Calculated properties

r2SCAN+rVV10 gives a single Hf adatom on bare GaN(10-10) (remark: a lower site may have been missed) a distance to the nearest N atom (at the easiest hop's saddle) of 1.90 Å, a height above the clean surface's outermost atom (at the easiest hop's saddle) of 1.67 Å, a Bader charge (at the easiest hop's saddle) of 1.10 e and a magnitude of its Hirshfeld spin moment (at the easiest hop's saddle) of 0.75 μB. r2SCAN+rVV10 predicts that a single Au adatom on monolayer h-BN under 1.5% of biaxial tension has a distance to the nearest N atom (at its lowest site) of 2.39 Å, a height above the clean surface's outermost atom (at its lowest site) of 2.42 Å, a Bader charge (at its lowest site) of -0.11 e and a magnitude of its Hirshfeld spin moment (at its lowest site) of 0.81 μB.